First-principles data

formula	symmetry	method	result	observed
Hg2TeAt2	P3	r²SCAN+rVV10	crystallographic density Dx 7.44 g cm⁻³; decomposition energy ΔEd (compound minus competing phases) 94 meV/atom	-
GaZnMg	P4/nmm	r²SCAN	crystallographic density Dx 4.99 g cm⁻³; decomposition energy ΔEd (compound minus competing phases) 26 meV/atom; cohesive energy per atom 2.14 eV/atom; N(EF) 0.22 per eV per atom	-
GaZnRbAs2	I-4m2	r²SCAN	crystallographic density Dx 4.94 g cm⁻³; decomposition energy ΔEd (compound minus competing phases) 28 meV/atom; cohesive energy per atom 2.66 eV/atom	-
CdCl2-type ZnBr2	R-3m	r²SCAN	crystallographic density Dx 4.71 g cm⁻³; decomposition energy ΔEd (compound minus competing phases) 66 meV/atom; cohesive energy per atom 2.36 eV/atom	cohesive energy 162.6 kcal/mol (CdCl2 type); ZnBr2 (I41/acd): density 4201 kg/m³ (298 K)
BaEuTe4	P4/nbm	GGA-PBE	crystallographic density Dx 6.13 g cm⁻³; decomposition energy ΔEd (compound minus competing phases) 13 meV/atom; cohesive energy per atom 3.42 eV/atom; N(EF) 0.18 per eV per atom	-
Ca3Cd4Si2	Imm2	r²SCAN	crystallographic density Dx 4.91 g cm⁻³; decomposition energy ΔEd (compound minus competing phases) 70 meV/atom; cohesive energy per atom 2.55 eV/atom; N(EF) 0.42 per eV per atom	-
rock-salt tin arsenide	Fm-3m	r²SCAN	crystallographic density Dx 6.77 g cm⁻³; cohesive energy per atom 3.11 eV/atom; N(EF) 0.307 per eV per atom	-
Pb2Ir9La2B4	P6/mmm	r²SCAN	crystallographic density Dx 14.15 g cm⁻³; decomposition energy ΔEd (compound minus competing phases) 7 meV/atom; cohesive energy per atom 6.54 eV/atom; N(EF) 0.33 per eV per atom	-
Tc2Y	P63/mmc	r²SCAN	crystallographic density Dx 8.60 g cm⁻³; decomposition energy ΔEd (compound minus competing phases) -135 meV/atom; cohesive energy per atom 5.72 eV/atom; N(EF) 1.14 per eV per atom	-
Co15Mo2Y2	R-3m	r²SCAN	crystallographic density Dx 8.41 g cm⁻³; decomposition energy ΔEd (compound minus competing phases) 48 meV/atom; cohesive energy per atom 4.78 eV/atom; N(EF) 0.71 per eV per atom	-
SnPbS3	P21/m	r²SCAN	crystallographic density Dx 5.37 g cm⁻³; decomposition energy ΔEd (compound minus competing phases) 106 meV/atom; cohesive energy per atom 3.45 eV/atom	SnPbS3 (orthorhombic, Pnma): density 5.96 g/cm³
Ag3KS2	P-3m1	r²SCAN	crystallographic density Dx 4.31 g cm⁻³; decomposition energy ΔEd (compound minus competing phases) 32 meV/atom; cohesive energy per atom 3.04 eV/atom	-